## bare monoclinic HfO2(001)
PBEsol ΔSCF on r2SCAN+rVV10 geometries results
remark: its lab check passed, but had no case like this; the surface is metastable, as it has a lower form; its calibration, in a metal, may not carry over
hafnium 4f7/2 ionisation energy (interior line, approx. 5 Å below the surface, relative to vacuum, calibrated against a single measured line): 21.76 eV